Simulation summary

Yb₄Al₂Sb₂Se₃ [R3̄m] by r²SCAN -> E_form -1.45 eV per atom
ZrTa2C3 [Immm] by r2SCAN+rVV10 -> E_form -0.84 eV per atom
Li11Mg2Ga5Al6O24 [P1] by r²SCAN -> E_form -2.63 eV per atom
Ba4ErRu3O12 [C2/m] by r²SCAN -> E_form -2.41 eV per atom
RbBa₂Sr₂Ca₂H₅S₄ [I4/mmm] by r²SCAN -> E_form -1.48 eV per atom
Gd₇HfV₇SiO₃₂ [Cm] by HSE -> E_form -3.11 eV per atom
YTiGe [I4/mmm] by r²SCAN -> E_form -0.81 eV per atom
Ba₅Sr₁₂ZnFe₁₂N₂₄ [P1] by r²SCAN -> E_form -0.62 eV per atom